Computed values

At the r²SCAN level, an O atom (bonded to 2 Ga and 1 Zn; 3.25 Å from the defect) at interstitial H (charge -1; as a hydroxyl; nearest metals Zn at 2.4 Å, Ga at 2.4 Å, Zn at 2.4 Å, Zn at 2.7 Å and Ga at 3.1 Å) in amorphous 2:1:3 indium-gallium-zinc oxide (remark: not checked against measurements; a learned potential made the glass; it may ionize in a larger cell; metals trap two of the electrons, and in HSE06 such forms are almost never as stable as charge +1; without the cell's charged background, about 0.2 eV higher per unit of positive charge; with the core hole its sign may differ) shows a ΔEB(O 1s, initial state) with respect to the pristine-film O average of 0.39 eV and an O 1s binding energy shift without final-state effects, relative to the same atom in the absence of the defect of 0.06 eV.
According to r²SCAN, an O atom (neighbours Zn at 1.87 Å (which has 3 O), Zn at 1.94 Å (4 O), Zn at 2.03 Å (4 O), Zn at 2.14 Å (4 O); 2.28 Å from the defect) at an O vacancy (charge +2; the missing O was bonded to 1 In and 2 Zn; nearest metals Zn at 2.1 Å, Zn at 2.1 Å, In at 2.5 Å, In at 3.4 Å and Zn at 3.5 Å) in amorphous In-Zn-O with In:Zn = 1:1 (remark: not checked against measurements; a learned potential made the glass; without the cell's charged background, about 0.2 eV higher per unit of positive charge; with the core hole its sign may differ) has a ΔEB(O 1s, initial state) with respect to the pristine-film O average of 0.48 eV and an O 1s binding energy shift without final-state effects, relative to the same atom in the absence of the defect of 0.85 eV.
According to r²SCAN, an O atom (bonded to 3 Ga; 3.11 Å from the defect) at interstitial H (charge -1; as a hydroxyl; nearest metals Ga at 2.5 Å, Ga at 2.5 Å, Ga at 2.8 Å, Ga at 2.9 Å and Ga at 3.1 Å) in amorphous Ga2O3 (remark: not checked against measurements; a learned potential made the glass; metals trap two of the electrons; without the cell's charged background, about 0.2 eV higher per unit of positive charge; with the core hole its sign may differ) has a ΔEB(O 1s, initial state) with respect to the pristine-film O average of -0.55 eV and an O 1s binding energy shift without final-state effects, relative to the same atom in the absence of the defect of -0.17 eV.
At the r²SCAN level, an O atom (bonded to 2 In and 1 Ga; 2.77 Å from the defect) at an O vacancy (charge 0; the missing O was bonded to 2 In and 1 Ga; nearest metals Ga at 1.6 Å, In at 1.7 Å, In at 2.7 Å, In at 2.9 Å and Ga at 3.4 Å) in amorphous In-Ga-O with In:Ga = 1:2 (remark: not checked against measurements; a learned potential made the glass; with the core hole its sign may differ) shows a ΔEB(O 1s, initial state) with respect to the pristine-film O average of -0.53 eV and an O 1s binding energy shift without final-state effects, relative to the same atom in the absence of the defect of 0.01 eV.